Calculated properties

With r²SCAN-D4//ωB97X-D3(BJ), we obtain for e + SnCl → Sn+ + Cl- + e (ion-pair production, gas phase) (remark: not checked against measurements) a 0 K thermochemical limit for the reaction of 7.64 eV.
With transition-state theory on optB88-vdW//r²SCAN+rVV10 (no better than guessing on published processes), we obtain for the initial uptake of TiCl4 after the inhibitor acetic acid (100 Pa; a layer with a one-molecule gap in each cell wherever it stays) on TiN(100) (bare) vs. a-Si3N4 (NH2: 4.3 nm⁻², NH: 4.3 nm⁻²) (under 10 Pa of precursor) (remark: r2SCAN+rVV10 missed its lab check on sticking probabilities; first steps on ideal surfaces, not a film's selectivity; one patch of a glass that a learned potential made; the limits are for a further step that takes 1 s or no time; the slab has a lower form; this approach missed its lab check on selectivity; uptake on TiN(100) is rough) a lower end of the estimated range of log10 of the TiN(100) versus Si3N4 uptake-rate ratio at 150 °C of 0.0, a lower end of the estimated range of log10 of the TiN(100) versus Si3N4 uptake-rate ratio at 250 °C of -5.9, a lower end of the estimated range of log10 of the TiN(100) versus Si3N4 uptake-rate ratio at 350 °C of -4.8, a log10(r_TiN(100)/r_Si3N4) upper bound (150 °C) of 2.3, a log10(r_TiN(100)/r_Si3N4) upper bound (250 °C) of 2.7 and a log10(r_TiN(100)/r_Si3N4) upper bound (350 °C) of 2.9.
Calculations on tetrakis(dimethylamido)hafnium adsorbed on a full inhibitor layer of acetylacetone (enol) (bound by Hacac + OH* → C5H7O2* + H2O; 3.1 per nm²), less one molecule per cell, on amorphous Ta2O5 with 4.7 OH per nm² (1.27 nm² cell, gas at 10 Pa) with transition-state theory on r²SCAN+rVV10 (remark: not checked against measurements; one patch of a glass that a learned potential made; the slab has a lower form; with estimated vibrations) yield a log10 of the equilibrium site occupancy (fraction of sites) by the intact molecule at 250 °C, neglecting reactions of -14.5.
With LAK on r²SCAN geometries, we obtain for an O atom (bonded to 3 Zn; 2.74 Å from the defect) at an O vacancy holding one H (charge -1; as H on metal; the missing O was bonded to 1 Ga and 3 Zn; nearest metals Ga at 1.7 Å, Zn at 2.0 Å, Zn at 2.7 Å, Zn at 3.1 Å and Zn at 3.2 Å) in amorphous mixed oxide of indium, gallium and zinc in the atomic proportions 1:3:6 (remark: such values missed their lab check; a learned potential made the glass; it may ionize in a larger cell; metals trap two of the electrons, and in HSE06 such forms are almost never as stable as charge +1) a C_Q (e²qQ/h) of ¹⁷O of 3.34 MHz.
Calculations on antipolar o-ZrO2 (Pbca) with 6.25% Gd cation substitution compensated by 1.56% vacancies on the O sublattice (+1% biaxial strain relative to the polar phase's (111) plane, lowest-energy orientation for this phase, one Zr30Gd2O63 SQS cell) with r²SCAN+rVV10 yield a mean Bader net atomic charge on gadolinium of 2.20 e, a mean Bader net atomic charge on zirconium of 2.69 e and a mean Bader net atomic charge on oxygen of -1.35 e.
Calculations on the B_{Zr} defect in orthorhombic ZrO2 (zirconium oxide) in Pca21 with HSE06 (remark: not checked against measurements) yield a q_min (lowest stable charge state) of -1 e.
With ωB97M-V//ωB97X-D3(BJ), we obtain for the gas-phase dissociation Mo(NtBu)F → MoF + NtBu (remark: not checked against measurements) a bond dissociation energy (BDE) at 0 K of 4.67 eV.
With transition-state theory with Eckart tunneling on PBE0-D3(BJ)//ωB97X-D3(BJ), we obtain for the gas-phase reaction Al(CH3)3 + cyclo[CH2SiH2CH2SiH2] → Al(CH2SiH2CH2SiH2CH3)(CH3)2 (second reactant: a molecular model of a carbosilane ring of two Si; surface modeled: a low-k organosilicate) (remark: not checked against measurements) a decadic logarithm of the reaction rate constant in cm³ per molecule per second at 100 °C in the high-pressure limit of -26.7, a decadic logarithm of the reaction rate constant in cm³ per molecule per second at 200 °C in the high-pressure limit of -24.3, a decadic logarithm of the reaction rate constant in cm³ per molecule per second at 300 °C in the high-pressure limit of -22.6 and a decadic logarithm of the reaction rate constant in cm³ per molecule per second at 400 °C in the high-pressure limit of -21.5.
With LDA on rescaled PBEsol geometries, we obtain for the B step (close-packed, with a triangular microfacet) on the (111) surface of NiSi2 (fluorite structure, unreconstructed, terrace ending in a whole Si-Ni-Si layer, one layer high, from the vicinal (331) surface with terraces 7.7 Å wide, lowest-energy edge termination in PBEsol at midway chemical potentials, whose least coordinated atom is Ni with 6 neighbours, stoichiometric) (remark: the same calculation in r2SCAN+rVV10 missed its lab check) a step energy per repeat unit along the edge of 444 meV and a step energy per unit length of 117.0 meV/Å.
With r²SCAN+rVV10, we obtain for single K atom on S-deficient freestanding monolayer 1T-SnS2, one S atom removed from the top surface (binding site reached from above the sheet) a q_Bader(K) of 0.89 e, a site-projected moment of K (Hirshfeld scheme) of 0.01 μB, a total magnetisation of 1 μB, a d_min(K–S) of 3.20 Å and a d_min(K–Sn) of 3.69 Å.
With DD-PBE0 on HSE06 geometries, we obtain for Si on N's site next to a vacancy of N in β-Si3N4 in P63/m (charge -1, spin 1/2, on the N site with 3 Si at a mean 1.74 Å and the N site with 3 Si at a mean 1.74 Å, about C1 symmetry, nucleus: Si with 3 N at 1.75 to 1.77 Å, with the most spin) (remark: this charge is never the stable one; the isotropic part lacks core polarization) a ²⁹Si isotropic hyperfine coupling constant of -735 MHz and an anisotropic part b of the silicon-29 hyperfine interaction (where A∥ = a + 2b) of -40.8 MHz.
With r²SCAN-D4/SMD//B3LYP-D4 with no outer waters, we obtain for [MoO(OH)2(H2O)3]⁺ + H⁺ + e⁻ = [Mo(OH)3(H2O)3]⁺ (aqueous) (remark: the same calculation in ωB97M-V/SMD missed its lab check; the method's mean absolute error on like measurements is 0.26 V) a standard electrode potential relative to the standard hydrogen electrode (SHE) of -0.44 V.
With r²SCAN ΔSCF, we obtain for a Ga atom (neighbours O at 1.88, 1.89, 1.93, 1.93 and 2.06 Å; nearest metal Zn at 2.96 Å; 2.49 Å from the defect) at interstitial H (charge +1; as a hydroxyl; nearest metals Ga at 2.3 Å, In at 2.5 Å, Ga at 2.5 Å, Zn at 2.6 Å and Ga at 2.7 Å) in amorphous phase of InGaZnO4 (270 K/ps quench) (remark: not checked against measurements; a learned potential made the glass; without the cell's charged background, about 0.2 eV higher per unit of positive charge) a Ga 2p core-level shift (CLS) from the mean Ga binding energy in the pristine film of 0.02 eV.
Calculations on the Ir_{Al} defect in alpha-aluminium oxide (lowest-energy structure taken separately for each charge) with DD-r²SCAN (remark: not checked against measurements) yield a defect relaxation volume in charge state +2 at E_F = E_VBM of 7.8 Å³ and a charge-state +2 relaxation volume, Fermi level pinned to the conduction band edge of 23.9 Å³.
With r2SCAN, we obtain for interstitial hydrogen near the interfaces of Si3N4 with the two polar faces of GaN (5.4 Å into the GaN from interface 2, the N face, (000-1), of GaN against Si3N4, bonded to 1 Ga + 1 N at charge +1, bonded to 3 Ga at charge -1, Fermi level at the VBM of GaN, against H2 molecules) (remark: one site in one model; the H stays a proton, with its electrons on the stack's own atoms; not checked against measurements) a formation energy, charge state 0 of 2.83 eV.
Calculations on the (O_{P} + H_{i}) complex in InP (indium(III) phosphide) (charge +2, atom: P with 4 In at 2.51 to 2.61 Å, 2.9 Å from the defect) with r2SCAN yield a P Bader charge q (ground state) of -0.83 e and a Bader charge difference Δq of P (defective minus pristine crystal) of -0.01 e.
With LDA, we obtain for antipolar orthorhombic (Pbca) Hf0.5Zr0.5O2 with Al on 6.25% of the cation sites and compensating vacancies on 1.56% of the O sites (clamped to the polar phase's (111) plane at +1% biaxial strain, in its own lowest orientation, one quasi-random Hf15Zr15Al2O63 cell) (remark: not checked against measurements) a shortest cell edge in the pseudocubic setting of 4.970 Å, an intermediate edge length of the pseudocubic cell of 5.025 Å and a length of the longest pseudocubic cell edge of 5.188 Å.
Calculations on an O atom (neighbours Zn at 1.95 Å (which has 4 O), Zn at 1.97 Å (3 O), Zn at 2.00 Å (4 O), In at 2.30 Å (5 O); 1.88 Å from the defect) at an O vacancy (charge +2; the missing O was bonded to 1 In and 3 Zn; nearest metals In at 2.0 Å, Zn at 2.4 Å, Zn at 2.4 Å, Zn at 2.5 Å and Zn at 3.1 Å) in amorphous In-Ga-Zn oxide (In:Ga:Zn = 1:1:4) with LAK on r²SCAN geometries (remark: such values missed their lab check; a learned potential made the glass) yield a C_Q (e²qQ/h) of ¹⁷O of -1.84 MHz and an EFG asymmetry parameter η of 0.29.
Calculations on F trapped at a vacancy in Co in Fm-3m (ferromagnetic, F next to 9 Co, including the vacancy's formation, F taken from HF with release of H2) with r²SCAN on rescaled RPBE geometries (remark: not checked against measurements; this functional tends to overestimate metals' moments) yield a dissolution energy neglecting zero-point vibrations of 3.22 eV and a ZPE-corrected solution energy (ZPE from RPBE) of 3.13 eV.
Calculations on the gas-phase reaction ZrEt3 → ZrEt2 + Et with a collision-limit estimate on ωB97M-V//PBE0-D3(BJ) (remark: not checked against measurements; a ground state's spin is unsure) yield a log10(k∞,max/s⁻¹) at 200 °C of -12.2, a log10(k∞,max/s⁻¹) at 300 °C of -6.9 and a log10(k∞,max/s⁻¹) at 400 °C of -3.1.
With optB88-vdW//r²SCAN+rVV10, we obtain for the reaction [C2F3O2]* + Hf(NMe2)4 → NMe2* + [C2F3O2]Hf(NMe2)3 (Hf(NMe2)4 = tetrakis(dimethylamido)hafnium) at a full inhibitor layer of CF3COOH (bound by CF3COOH + OH* → C2O2F3* + H2O; 3.4 per nm²) on a-SiO2 with an OH site density of 4.1 sites/nm² (1.45 nm² surface unit cell) (remark: not checked against measurements; a higher saddle may lie on the way; from a constrained structure, not a true saddle; one patch of a glass that a learned potential made; the slab has a lower form) an apparent barrier (transition state vs. separated reactants) of -0.82 eV.
Calculations on the aqueous-phase germanium–silicon bond oxidation of Ge(SiH3)(OH)2-SiH3 (a model cluster for SiGe) with H2O2 as the oxidant and F⁻ present (stepwise oxidation by 1 molar preassociated etchant with 3 added explicit waters) with LC-ωPBE-D3(BJ)/SMD//B3LYP-D4 (remark: this method missed its lab check; ωB97M-V's barriers for Ge and SiGe are far above those from measured etch rates) yield a ΔG‡(25 °C, largest rise from reactants or any earlier minimum) of 108.5 kJ mol⁻¹ and a log10 of the reaction rate per bond in 1/s from the Eyring equation at 25 °C with the preassociated etchant complex at 1 M of -6.2.
Calculations on interstitial N2 in amorphous In-Zn-O (In:Zn = 2:1) (E_F = E_CBM, with respect to N2(g)) with HISS (remark: a learned potential made the glass; not checked against measurements; without dispersion) yield a standard deviation of the energy of formation at charge 0 across sites neighbouring voids of 0.40 eV.
Calculations on the F_{O} defect in monoclinic hafnium dioxide in P21/c (charge 0, spin 1/2, on the O site with 3 Hf at a mean 2.08 Å, about C1 symmetry, nucleus: O with 4 Hf at 2.12 to 2.28 Å, 2.13 Å from the atom with the most spin) with r²SCAN on HSE06 geometries yield a ¹⁷O quadrupolar coupling constant C_Q of 0.37 MHz and a local spin population from Voronoi analysis of 0.084 electrons.